Simulation summary

| compound | space group | case | functional | remark | highest zone-center phonon frequency [cm⁻¹] |
|---|---|---|---|---|---|
| Sr2CaPbTe4 | P2/m | [001] axis strained uniaxially by +1.5% | BEEF-vdW | without LO-TO splitting | 164 |
| Nb4AlSiN2 | P-6m2 | - | PBEsol | without LO-TO splitting | 601 |
| Au2MgSiO4 | C2/m | - | r2SCAN+D3(BJ) | without LO-TO splitting | 750 |
| NbPt2Al3 | P4/mmm | - | PBEsol | without LO-TO splitting | 345 |
| iodyl fluoride | Cc | - | rVV10 | without LO-TO splitting | 816 |
| silver(III) oxide | Fdd2 | -1% (100) biaxial strain | HSE06 | without LO-TO splitting | 615 |
| RaPbSeO6 | P312 | - | r²SCAN | without LO-TO splitting | 660 |
| La4Zn2O | I4/mmm | - | MACE-MPA-0 (machine-learned potential) | without LO-TO splitting | 268 |
| InSn | P4/mmm | - | HSE06 | without LO-TO splitting | 79 |
| K2GaH5 | P4/mmm | using the K2AlH5 cell parameters | PET-MAD-S 1.6+D3(BJ) (machine-learned potential) | without LO-TO splitting | 1520 |
| PtSBr2 | P2_1/m | +2% (100) biaxial strain | rVV10 | without LO-TO splitting | 353 |
| Ni5SiAs | P4/mmm | - | PBEsol | without LO-TO splitting | 328 |